Calculated properties

When a Cd_Ag center in AgCuCdSiTe4 (I-4) is calculated with r2SCAN+rVV10 with HSE06 band edges, the (+/0) thermodynamic transition level above the valence band edge is 1.15 eV and the (+/0) thermodynamic transition level below the conduction band edge is 0.01 eV.